First-principles data

a-SiO2 with a surface OH coverage of 4.1 per nm², bis(cyclopentadienyl)ruthenium adsorbed on a full inhibitor layer of (dimethylamino)trimethylsilane (bound by SiMe3(NMe2) + H* → SiC3H9* + C2H7N; 2.8 per nm²), surface cell area 1.45 nm²
functional: transition-state theory on rev-vdW-DF2//r2SCAN+rVV10
remark: not checked against measurements; one patch of a glass that a learned potential made; the slab has a lower form; with estimated vibrations
log10 of the rate constant of molecular desorption in s⁻¹ (150 °C): 12.3

clean W(110), SiH2I2 adsorbed on a full inhibitor layer of (dimethylamino)trimethylsilane (bound by SiMe3(NMe2) → SiC5H14N* + ½ H2; 2.0 per nm²), surface cell area 1.48 nm²
functional: transition-state theory on optB88-vdW//r2SCAN+rVV10
remark: not checked against measurements; with estimated vibrations
log10 of the rate constant of molecular desorption in s⁻¹ (250 °C): 12.9

amorphous Si3N4 with surface densities of 4.3 NH2 and 4.3 NH per nm², MoCl5 adsorbed on a full inhibitor layer of dichlorodimethylsilane (bound by SiMe2Cl2 + H* → SiC2H6Cl* + HCl; 2.6 per nm²), surface cell area 1.16 nm²
functional: transition-state theory on HSE06-D3(BJ)//r2SCAN+rVV10
remark: not checked against measurements; its electronic state is in doubt; one patch of a glass that a learned potential made; the slab has a lower form; with estimated vibrations
log10 of the rate constant of molecular desorption in s⁻¹ (250 °C): 12.3

bare Ru(0001), (diisopropylamino)silane adsorbed on a full inhibitor layer of (dimethylamino)trimethylsilane (bound by SiMe3(NMe2) → SiC5H14N* + ½ H2; 1.9 per nm²), 1.57 nm² cell
functional: transition-state theory on optB88-vdW//r2SCAN+rVV10
remark: not checked against measurements; with estimated vibrations
log10 of the rate constant of molecular desorption in s⁻¹ (150 °C): 10.8
log10 of the rate constant of molecular desorption in s⁻¹ (250 °C): 12.1
log10 of the rate constant of molecular desorption in s⁻¹ (350 °C): 13.0

a-HfO2 with a surface OH coverage of 6.7 per nm², tetrakis(ethylmethylamido)hafnium adsorbed on a full inhibitor layer of butanethiol (bound by BuSH + OH* → C4H9S* + H2O; 3.3 per nm²), surface cell area 1.19 nm²
functional: transition-state theory on r2SCAN+rVV10
remark: not checked against measurements; one patch of a glass that a learned potential made; with estimated vibrations
log10 of the rate constant of molecular desorption in s⁻¹ (150 °C): 11.6